First-principles data

formula, symmetry, system, functional, result
WO3, #113, -, r2SCAN, a-axis lattice constant 7.562 angstrom; lattice constant c 3.902 angstrom
Rb2Pt3Se4, Fmmm, "Ba substituting for Rb, 1 in 8", r2SCAN, a-axis lattice constant 6.593 angstrom; unit-cell parameter b 11.25 angstrom; lattice constant c 13.40 angstrom; average distance from the impurity site to the 15 nearest atoms 3.735 angstrom; per-atom volume change ΔV/V0 -0.956 %
MgCu2In, #194, -, r2SCAN, a-axis lattice constant 4.385 angstrom; lattice constant c 7.907 angstrom; mass per unit volume 6.714 g/cm^3; average nearest-neighbor distance 2.585 angstrom; shortest nearest-neighbor distance 2.503 angstrom
Hg3Zn3SeTe5, #6, "point defect Sb_Hg (site 2 of 3), 1 out of 6", r2SCAN, a-axis lattice constant 6.315 angstrom; unit-cell parameter b 4.416 angstrom; lattice constant c 13.61 angstrom; average distance from the impurity site to the 4 nearest atoms 2.990 angstrom; per-atom volume change ΔV/V0 2.810 %
chalcopyrite AgAlTe2, -, "point defect Ti_Ag, 1 out of 8", r2SCAN, a-axis lattice constant 6.393 angstrom; lattice constant c 12.11 angstrom; average distance from the impurity site to the 4 nearest atoms 2.784 angstrom; per-atom volume change ΔV/V0 0.620 %
ZrSnS2Te2, -, "point defect P_S (next to 2 Sn and 1 Zr) in a sheet, 1 out of 12", r2SCAN, a-axis lattice constant 3.795 angstrom; unit-cell parameter b 6.929 angstrom; distance between the outermost atomic planes 3.498 angstrom; average distance from the impurity site to the 3 nearest atoms 2.581 angstrom; relative variation of the area per atom 0.027 %
TaWO4, #8, -, r2SCAN+D3(BJ), a-axis lattice constant 9.989 angstrom; unit-cell parameter b 2.884 angstrom; lattice constant c 5.011 angstrom; mass per unit volume 10.01 g/cm^3; average nearest-neighbor distance 2.036 angstrom; angle β between the conventional lattice vectors a and c 99.77 °
SrPb3S4, #65, "point defect Sb_S (next to 5 Pb and 1 Sr), 1 out of 16", r2SCAN, a-axis lattice constant 8.498 angstrom; unit-cell parameter b 12.11 angstrom; lattice constant c 4.261 angstrom; average distance from the impurity site to the 6 nearest atoms 3.101 angstrom; per-atom volume change ΔV/V0 1.648 %